We ran HSE06 on r2SCAN+rVV10 geometries on an unsupported (100) nanosheet comprising 6 cationic layers of antipolar Pbca-Hf$_{0.5}$Zr$_{0.5}$O$_2$ (2 NH$_3$ adsorbed on each side of the slab per 27 Å² cell, Hf and Zr on alternating planes, indexed to a 10.0 × 5.2 × 5.1 Å bulk cell) (remark: not checked against measurements; sensitive to the arrangement of H) and found that its abs. face-to-face vacuum-level offset is 0.00 eV.